Calculated properties

At the HSE06 hybrid DFT level, N on O's site in amorphous In-Zn oxide (In:Zn = 2:1) (remark: a learned potential made the glass; not checked against measurements, and a related check on crystals missed; a single hole may be bound too weakly) shows a standard deviation over sites of the effective correlation energy U of 0.57 eV.

At the DD-PBE0 level, N occupying the oxygen site in a-InGaZnO4 cooled from the melt at 3 K/ps (remark: a learned potential made the glass; not checked against measurements, and a related check on crystals missed; a single hole may be bound too weakly) shows a standard deviation over sites of the effective correlation energy U of 0.52 eV.